Computed values

Measurements on Nb3Se5Cl7 (P21/m) find a band gap of 1.49 eV (monoclinic, 300 K). vdW-DF3-opt2 predicts that Nb3Se5Cl7 (P21/m) has a calculated minimum vertical gap between the valence and conduction bands of 0.89 eV.
Measurements on ZnSe (F-43m) find a band gap of 2.7 eV (p-type). r2SCAN0 gives cubic ZnSe (on the r2SCAN structure) a calculated minimum vertical gap between the valence and conduction bands of 3.40 eV.
RPBE gives (NH4)6Sb4(SO4)3F12 (P3) (remark: it relaxed far from the starting structure) a calculated minimum vertical gap between the valence and conduction bands of 4.16 eV.
When Ba4Ga4SnSe12 (P-421c) is measured, the band gap is 2.16 eV (tetragonal). HSEsol predicts that Ba4Ga4SnSe12 (P-421c) has a calculated minimum vertical gap between the valence and conduction bands of 2.41 eV.
BLYP gives elpasolite Cs2AgInCl6 a calculated minimum vertical gap between the valence and conduction bands of 1.00 eV.
PBE0 predicts that tetragonal CsAuCl3 perovskite (I4/mmm) has a calculated minimum vertical gap between the valence and conduction bands of 2.58 eV.
In experiments on KPb2Cl5 (P21/c), the band gap is 4.79 eV (monoclinic). r2SCAN0 predicts that KPb2Cl5 (P21/c) (remark: it relaxed far from the starting structure) has a calculated minimum vertical gap between the valence and conduction bands of 5.76 eV.
vdW-DF2 gives monoclinic CuF2 (P21/c) a calculated minimum vertical gap between the valence and conduction bands of 0.91 eV.